Computed values

| Formula | Case | Functional | Remark | ¹¹⁵In NQCC (C_Q) [MHz] | Asymmetry η_Q of the quadrupole coupling tensor |
|---|---|---|---|---|---|
| a-InGaZnO4 (cooling rate 270 K/ps) | In atom (bonded to 4 O at 2.03 to 2.12 Å), defect-free, melt-quenched sample 7 | r2SCAN | such values missed their lab check, which had only other elements; a learned potential made the glass | 189 | 0.26 |